## amorphous In-Ga-O with In:Ga = 1:2, O atom (bonded to 1 In and 3 Ga at 1.90 to 2.59 Å), quenched sample no. 3, free of defects
r²SCAN with semicore states results
remark: such values missed their lab check; a learned potential made the glass
¹⁷O C_Q: 3.91 MHz

## In-Ga-Zn oxide (amorphous, 3:1:1 metal atomic ratio), O atom (bonded to 3 In and 1 Zn at 1.87 to 2.27 Å), quenched sample no. 7, free of defects
r²SCAN with semicore states results
remark: such values missed their lab check; a learned potential made the glass
¹⁷O C_Q: 2.68 MHz

## amorphous In-Ga oxide (In:Ga = 1:5), O atom (bonded to 3 Ga; 2.50 Å from the defect) at interstitial H (charge -1; as H on metal; nearest metals Ga at 1.6 Å, Ga at 2.3 Å, Ga at 2.4 Å, Ga at 2.9 Å and In at 3.2 Å)
r2SCAN results
remark: such values missed their lab check; a learned potential made the glass; usually not the lowest form at this charge
¹⁷O C_Q: 6.26 MHz
electric-field-gradient (EFG) asymmetry η: 0.57

## amorphous InGaZnO4, O atom (bonded to 1 Ga and 2 Zn; 3.12 Å from the defect) at an O vacancy (charge +2; the missing O was bonded to 4 Zn; nearest metals Zn at 2.3 Å, Zn at 2.4 Å, Zn at 2.4 Å, Zn at 3.3 Å and Zn at 3.4 Å)
HSE06 on r²SCAN geometries results
remark: such values missed their lab check; a learned potential made the glass
¹⁷O C_Q: 4.87 MHz

## amorphous In-Zn oxide (In:Zn = 1:2), O atom (bonded to 2 In and 2 Zn; 2.98 Å from the defect) at an O vacancy (charge 0; the missing O was bonded to 2 In and 2 Zn; nearest metals In at 1.5 Å, Zn at 1.9 Å, Zn at 2.4 Å, In at 2.5 Å and Zn at 2.9 Å)
r2SCAN results
remark: such values missed their lab check; a learned potential made the glass; includes a lasting rearrangement of the glass
¹⁷O C_Q: 3.28 MHz
electric-field-gradient (EFG) asymmetry η: 0.62

## amorphous Ga-Zn-O with Ga:Zn = 1:2, O atom (bonded to 2 Ga and 2 Zn; 3.77 Å from the defect) at an O vacancy (charge +2; the missing O was bonded to 1 Ga and 3 Zn; nearest metals Zn at 2.1 Å, Ga at 2.3 Å, Zn at 2.5 Å, Zn at 2.7 Å and Zn at 2.9 Å)
r2SCAN results
remark: such values missed their lab check; a learned potential made the glass; includes a lasting rearrangement of the glass
¹⁷O C_Q: 2.72 MHz
electric-field-gradient (EFG) asymmetry η: 0.73

## In-Ga-Zn oxide (amorphous, 2:1:3 metal atomic ratio), O atom (bonded to 2 In, 1 Ga and 1 Zn; 3.20 Å from the defect) at an O vacancy holding one H (charge -1; as H on metal; the missing O was bonded to 2 In and 2 Zn; nearest metals In at 1.4 Å, In at 2.3 Å, Zn at 2.4 Å, Zn at 3.1 Å and Zn at 3.1 Å)
r2SCAN results
remark: such values missed their lab check; a learned potential made the glass; it may ionize in a larger cell; metals trap two of the electrons, and in HSE06 such forms are almost never as stable as charge +1
¹⁷O C_Q: -2.80 MHz
electric-field-gradient (EFG) asymmetry η: 0.13

## amorphous In-Zn-O with In:Zn = 5:1, O atom (bonded to 4 In; 2.71 Å from the defect) at interstitial H (charge -1; as a hydroxyl; nearest metals In at 2.4 Å, In at 2.7 Å, In at 2.8 Å, In at 2.8 Å and Zn at 3.2 Å)
LAK on r²SCAN geometries results
remark: such values missed their lab check; a learned potential made the glass; it may ionize in a larger cell; metals trap two of the electrons, and in HSE06 such forms are almost never as stable as charge +1; includes a lasting rearrangement of the glass
¹⁷O C_Q: -1.56 MHz

## amorphous In-Zn oxide (In:Zn = 1:1), O atom (bonded to 1 In and 2 Zn; 1.69 Å from the defect) at interstitial H (charge +1; as a hydroxyl; nearest metals Zn at 2.5 Å, Zn at 2.5 Å, In at 2.6 Å, Zn at 2.9 Å and Zn at 2.9 Å)
LAK on r²SCAN geometries results
remark: such values missed their lab check; a learned potential made the glass
¹⁷O C_Q: 3.14 MHz

## In-Ga-Zn oxide (amorphous, 2:3:1 metal atomic ratio), O atom (bonded to 3 In at 2.09 to 2.26 Å), quenched sample no. 5, free of defects
r²SCAN with semicore states results
remark: such values missed their lab check; a learned potential made the glass
¹⁷O C_Q: -2.81 MHz

## amorphous Ga-Zn oxide (Ga:Zn = 5:1), O atom (neighbours Ga at 1.80 Å (which has 4 O), Ga at 1.84 Å (3 O); 2.34 Å from the defect) at an O vacancy (charge 0; the missing O was bonded to 3 Ga; nearest metals Ga at 1.2 Å, Ga at 1.7 Å, Ga at 2.6 Å, Ga at 3.1 Å and Ga at 3.1 Å)
HSE06 on r²SCAN geometries results
remark: such values missed their lab check; a learned potential made the glass; includes a lasting rearrangement of the glass
¹⁷O C_Q: 5.56 MHz
electric-field-gradient (EFG) asymmetry η: 0.79

## amorphous In-Ga-Zn oxide (In:Ga:Zn = 3:2:1), O atom (bonded to 4 In; 2.76 Å from the defect) at an O vacancy with one H 6.8 Å away (charge +1; as H on metal; the missing O was bonded to 2 In, 1 Ga and 1 Zn; the metals nearest to the vacant site are Zn at 1.9 Å, In at 1.9 Å, Ga at 2.3 Å, In at 2.5 Å and In at 3.4 Å)
LAK on r²SCAN geometries results
remark: such values missed their lab check; a learned potential made the glass; includes a lasting rearrangement of the glass
¹⁷O C_Q: 2.20 MHz